Computed values

Compound	Symmetry	Functional	Remark	Formation energy referenced to the C2/m phases of Nb₃WO₈ and Ta₃WO₈ [meV per atom]
NbO₈Ta₂W	#2	PET-OMAD-S (machine-learned potential)	doubtful: the cell and its end members may not have kept one structure	-5.093